Computed values

We ran PET-MAD-S 1.6 (machine-learned potential) on Mg substituting for Cu in Cu2GeS3 (Imm2) (1 in 10) and found that its energy of substitution is -1.71 eV.
When ZnPt2ScSr (No. 119) is calculated with PET-MAD-S 1.6 (machine-learned potential), the G_Hill is 29.07 GPa, the Young's modulus E in the Hill approximation is 78.06 GPa, the elastic stiffness coefficient c11 is 106.4 GPa, the elastic stiffness coefficient c12 is 64.04 GPa, the elastic stiffness coefficient c13 is 67.72 GPa and the elastic stiffness coefficient c33 is 138.7 GPa.